First-principles data

Formula	Space group	Case	Theory	Result
AlBN2	R3m	(0001) biaxial strain, ε = +1%	HSE06+BSE	index of refraction at 589 nm (excitons included) 2.285
Co3Si	Fm-3m	-	PBEsol+DMFT	max. long-lived d moment (PM state) 1.644 μB; highest instantaneous on-site magnetic moment of the d electrons 1.867 μB; quasiparticle mass enhancement factor m*/mb 4.660
D019 WIr3	-	-	GGA-PBEsol	formation energy from the elements -0.36 eV/atom
Sc2Ni2Ge	Immm	(010) biaxial strain, ε = +3%	AM05	electronic DOS in a window of about ±0.2 eV centered on the Fermi energy 0.762 states/eV per atom
Co2Ir2Ni	Cm	-	GGA-PBEsol	enthalpy of mixing ΔH_mix from the I4/m end members Ir4Ni and Co4Ni 13.25 meV/atom; Poisson's ratio from the Hill-averaged bulk and shear moduli 0.270; longitudinal wave speed cL in a polycrystal 5.557 km s⁻¹; shear sound speed (polycrystalline) 3.120 km s⁻¹; elastic Debye temperature θD 453.5 K
Nb2IrCo3	R-3m	in the unit cell of Zr2IrCo3	PBEsol+DMFT	max. long-lived d moment (PM state) 0.418 μB; highest instantaneous on-site magnetic moment of the d electrons 1.765 μB; quasiparticle mass enhancement factor m*/mb 1.460
Zr2Co2FeNi	C2/m	-	r²SCAN	min. optical phonon freq. at Γ (imag. as negative) 124.9 cm⁻¹
PbSn3Se4	Cmmm	-	PET-OMat-S (machine-learned potential)	volume per atom 28.4 Å³/atom